Calculated properties

Task: estimate the HSE06 hybrid DFT result for a substitutional Ag impurity at the Hf site (AgHf) in HfZrO4 (Pc) (polar orthorhombic phase, Hf and Zr in alternate (001) planes, charge -2, spin 1/2, about C1 symmetry, nucleus: Hf with 7 O at 2.05 to 2.26 Å, 3.7 Å from the atom with the most spin).
Answer: site spin magnetisation (Voronoi-cell integration) 0.001 electrons and d-orbital spin population in the atom's PAW sphere 0.001 electrons

Q: What does rev-vdW-DF2//r²SCAN+rVV10 give for the removal of one surface atom as C(g) on diamond(111), with one H on each top C atom, after adsorbing 9.1 O per nm² (0.88 nm² cell) (remark: not checked against measurements; an upper bound)?
A: The E_rem, lowest value among the sites found, any ligands sourced from the surface is 12.02 eV.